Calculated properties

compound, symmetry, case, functional, remark, result
trigonal Se, P3221, "+3% uniaxial strain along [11-20], other dimensions held", PBE+D3(BJ), -, mean NN distance 2.437 Å; minimum distance from Se to its nearest neighbors 2.437 Å; longest Se bond length in the first coordination shell 2.443 Å
pyrite-type O2Sn, "Pa-3, cubic", -2% biaxial strain in the (111) plane, GGA-PBE, -, strain energy 11.52 meV per atom; average of the two in-plane principal stresses (tension taken as positive) -8.019 GPa
inverse spinel Ga2MgO4, "Imma, orthorhombic", -, HSE06@PBE, -, calculated minimum vertical band gap 4.068 eV
Ge4S2SeTe, "Cm, monoclinic", -, GGA-PBEsol, doubtful: the gap is so narrow that the bands may be inverted, average electron effective mass 0.11 m₀
GaInSe2Te, "R3m, rhombohedral", on the lattice of AsGaSe2Te, PBE+D3(BJ), -, density of states within about 0.2 eV of the Fermi energy 0.334 states/eV per atom
CoAgCu2, C2/m, -, GGA-PBEsol, -, density of states within about 0.2 eV of the Fermi energy 0.918 states/eV per atom; average electron speed at the Fermi level 2.865 10⁵ m/s; spin polarisation of the electronic states near the Fermi level -62.54 %; highest spin moment of any atom 1.583 μB
MoO3, -, ultrathin sheet, PW91+SOC, -, E_vac − E_CBM 6.70 eV
AlGa2InSb4, "R3m, rhombohedral", +1% biaxial strain in the (11-20) plane, GGA-PBE, -, out-of-plane strain normal to (11-20) -0.621 %
CN5Ti6, "P2/m, monoclinic", -1.5% uniaxial strain along [010], GGA-PBEsol, -, density of states within about 0.4 eV of the Fermi energy 0.374 states/eV per atom; strain energy 3.184 meV per atom; uniaxial stress (tension positive) -7.113 GPa
O5SiW, "I4mm, tetragonal", -, LDA, -, calculated minimum vertical band gap 1.675 eV
Sr3CaHF7, Amm2, -, SevenNet-0 (machine-learned potential), without LO-TO splitting, highest-frequency Γ mode without LO–TO splitting 841 cm⁻¹
GeSbScSe4, "I-4m2, tetragonal", -, rev-vdW-DF2, -, ΔHf -0.66 eV atom⁻¹
Pb2SSe, "P3m1, trigonal", -, WC, doubtful; without LO-TO splitting, highest-frequency Γ mode without LO–TO splitting 192 cm⁻¹
C4HfNbTa2, "P2/m, monoclinic", -, GGA-PBEsol, -, V/N 11.2 Å3/atom
chalcopyrite MgP2Si, -, -, GGA-PBE, without LO-TO splitting, highest-frequency Γ mode without LO–TO splitting 465 cm⁻¹
CoTi, "Pm-3m, cubic", -1.5% biaxial strain in the (001) plane, LDA, not the ground state; doubtful, density of states within about 0.2 eV of the Fermi energy 1.298 states/eV per atom
CoMnNi2, "Pmmm, orthorhombic", -, GGA-PBE, -, magnetization M 1.54 μB/atom
CuS2Y, "I-42d, tetragonal", -, PET-MAD-S 1.6 (machine-learned potential), -, bulk modulus K 67 GPa
GeN4SnZn2, "Pc, monoclinic", -, LDA, -, average electron effective mass 0.13 m₀
Ge4Hf3Ti, "Cmmm, orthorhombic", -, MACE-MPA-0 (machine-learned potential), -, V/N 19.1 Å3/atom
Cu7InO4, "C2/m, monoclinic", -, GGA-PBE, doubtful: it includes the strain energy of another functional's geometry, ΔHf -0.37 eV atom⁻¹
O3PdSr2, "Immm, orthorhombic", "+3.6% biaxial strain in the (001) plane, other dimensions held", GGA-PBE, -, strain energy 25.41 meV per atom; average of the two in-plane principal stresses (tension taken as positive) 6.806 GPa
As3GaIn2, "P3m1, trigonal", -, WC, -, V/N 26.4 Å3/atom
Mo3Te8W, "P-6m2, hexagonal", -, rVV10, -, unit-cell edge length a 3.598 Å; lattice parameter c 28.47 Å; ρ 7.765 g/cc; mean NN distance 2.766 Å